r²SCAN+rVV10 predicts that a 6-atom Ni cluster on Cu(100) (unreacted with the surface) (remark: this method missed its lab check) has an energy of the heaped or upright form less the flat-lying form of 0.48 eV.

PBEsol gives Ru_5/ML-MoSe$_2$ (ML = monolayer) (unreacted with the surface) (remark: the same calculation in r2SCAN+rVV10 missed its lab check; the flat form isn't level) an energy of the heaped or upright form less the flat-lying form of -1.30 eV.

r²SCAN+rVV10 gives Ta6 cluster on Al(111) (unreacted with the surface) (remark: this method missed its lab check; a larger cell may hold a lower, longer shape; rests on an intact structure that is metastable against reacting with the surface; the program warned about an electronic state) an energy of the heaped or upright form less the flat-lying form of -0.07 eV.

rev-vdW-DF2 gives Ti_6 on one layer of hexagonal BN (h-BN) (unreacted with the surface) (remark: the same calculation in r2SCAN+rVV10 missed its lab check) an energy of the heaped or upright form less the flat-lying form of -0.75 eV.